{"formula": "a free-standing (100) film of 4 cation layers cut from polar orthorhombic (Pca21) HfO2", "case": "polar axis c, with 2 × (O replaced by 2 F) on each face per 25 Å² cell", "xc": "r2SCAN+rVV10", "remark": "not checked against measurements; the k-mesh can miss a band edge", "average ionization potential of the two surfaces [eV]": 9.66, "average electron affinity (EA) of the top and bottom surfaces [eV]": 4.47, "calculated E_gap (counting any surface states) [eV]": 5.19}
{"formula": "α-Al2O3", "sg": "R-3c", "case": "Si on Al's site, with the pure elements as reservoirs", "xc": "rev-vdW-DF2 with HSE06 band edges", "remark": "not checked against measurements", "ΔH_f (E_F = E_VBM + E_g/2) [eV]": 1.90, "lowest-formation-energy charge state at midgap [e]": 1}
{"formula": "monoclinic ZrO2", "sg": "P21/c", "case": "interstitial Ag", "xc": "r2SCAN", "Bader charge of the Ag atom in charge state +3 [e]": 1.08, "Bader charge of the Ag atom in charge state +2 [e]": 0.83, "Bader charge of the Ag atom in charge state +1 [e]": 0.54, "Bader charge of the Ag atom in charge state -1 [e]": -0.17}
{"formula": "N2H4(ads) on nitrogen-terminated ε-TaN(10-11)", "xc": "rev-vdW-DF2", "remark": "this method missed its lab check on binding energies", "ΔG of adsorption at 200 °C and a pressure of 10 Pa, harmonic adsorbate model [eV]": -0.71, "ΔG of adsorption at 300 °C and a pressure of 10 Pa, harmonic adsorbate model [eV]": -0.44, "ΔG of adsorption at 400 °C and a pressure of 10 Pa, harmonic adsorbate model [eV]": -0.18}
{"formula": "Ce-substituted Pca2₁ ZrO2, 25% of cation sites", "case": "stress-free, one quasi-random Zr24Ce8O64 cell, uniform polarization reversal through the tetragonal structure", "xc": "r2SCAN+rVV10", "remark": "not checked against measurements; the polar phase is strongly distorted", "energy difference between the reversed and initial states at fixed dopant positions [meV per formula unit]": -3.5, "half of the polarisation reversal 2P_s along the c-axis [μC/cm2]": 36.0}
{"formula": "clean (0001) facet of Co", "case": "reaction Ru(EtCp)(NC4H4) → Ru(EtCp)* + NC4H4* (Ru(EtCp)(NC4H4) = (ethylcyclopentadienyl)(pyrrolyl)ruthenium), 0.84 nm² cell, gas at 10 Pa", "xc": "transition-state theory on optB88-vdW//r2SCAN+rVV10", "remark": "r2SCAN+rVV10 missed its lab check on sticking probabilities; crowded by its periodic images; from a constrained structure, not a true saddle; the adsorbed molecule has a nearly broken bond; with estimated vibrations", "log10(k/s⁻¹) from the adsorbed state at 250 °C": 4.4}
{"formula": "clean (111) facet of Ir", "case": "butanethiol adsorbed, 1.02 nm² cell", "xc": "r2SCAN+rVV10", "closest S···Ir contact, S of the molecule to Ir of the surface [Å]": 2.31, "Q_Bader(adsorbate) [e]": 0.23}
{"formula": "CHNH2(ads) on the mixed Si–Ti termination of C54-TiSi2(131) (unit cell edges a < b < c)", "xc": "rev-vdW-DF2", "remark": "this method missed its lab check", "ΔE_form with CH4, NH3 and H2 gases as the energy reference [eV]": 0.37}
{"formula": "a-InZnO (In:Zn = 5:1)", "case": "O atom (bonded to 3 In and 1 Zn; 2.79 Å from the defect) at an O vacancy holding two H (charge 0; as two H on metals; the missing O was bonded to 4 In and 1 Zn; nearest metals Zn at 1.7 Å, In at 2.4 Å, In at 2.6 Å, In at 2.7 Å and In at 2.7 Å)", "xc": "HSE06 on r2SCAN geometries", "remark": "such values missed their lab check; a learned potential made the glass", "C_Q(¹⁷O) [MHz]": -1.97}
{"formula": "4H-SiC", "sg": "P63mc", "case": "F on C's site, 4H polytype, hexagonal (h) C site, charge +1, F relaxed off the site, no free-carrier scattering, 1e20 defects/cm³, averaged over directions", "xc": "PBEsol (partly with r2SCAN force constants) + T-matrix and Boltzmann transport", "remark": "the same calculation in r2SCAN missed its lab check on dopants that give free carriers; the defect's scattering is probably a little low; from a small supercell, whose images affect the defect strongly; rough, as an atom is too loosely held to be harmonic", "lattice thermal conductivity κ_L at 300 K including only the force-constant perturbation of the defect [W m⁻¹ K⁻¹]": 140}
{"formula": "BN", "sg": "F-43m", "case": "vacancy of N, charge +3, atom: B with 3 N at 1.46 Å, 1.9 Å from the defect", "xc": "r2SCAN", "ground-state partial charge on boron from Bader analysis [e]": 2.19, "B Bader charge variation ΔQ with respect to the perfect lattice [e]": 0.00}
{"formula": "the reaction Al(N(CH3)2)(acac)* → Al(acac)* + N(CH3)2* on Al/Rh-terminated RhAl(110)", "case": "acac: acetylacetonate", "xc": "rev-vdW-DF2", "remark": "this method puts whole depositions too far uphill", "Δ_rE for separately adsorbed species [eV]": 0.52}
{"formula": "Si(100)-(2×1), with one F on each dimer atom", "case": "etch step (*Si)2SiF2 + H2O(g) → (*Si)SiF2(OH) + *SiH (H2O breaking the Si-Si back bond; once the site has reacted with 1 F2), 1.18 nm² cell", "xc": "r2SCAN+rVV10", "remark": "so low a frequency is only rough", "lower limit on the imaginary-mode frequency ν_i at the saddle point [cm^-1]": 127}
{"formula": "CH2CCH* dissociation into CH2C* and CH* on Cu(111)", "xc": "r2SCAN+rVV10//rev-vdW-DF2", "remark": "not checked against measurements", "Δ_rE for separately adsorbed species [eV]": 1.34}
{"formula": "aqueous-phase [In(C2H6O2)(H2O)5]3+", "case": "octahedral, singlet, ligand bound by 1 alcohol OH, protonated at alcohol O and coordinated alcohol O; ligand, in any protonation state: ethylene glycol", "xc": "B3LYP-D4/C-PCM with no outer waters", "highest harmonic vibrational frequency [cm^-1]": 3788}
{"formula": "pre-reaction complex of the gas-phase protolysis MoF6 + (CH3)2NNH2 → Mo(CH3N(CH3)NH)F5 + HF", "case": "singlet", "xc": "ωB97X-D3(BJ)", "entropy with respect to the infinitely separated reactants (298 K, 1 bar) [J/(mol K)]": -194.8, "sum of Hirshfeld charges on the atoms of the first reactant [e]": -0.25}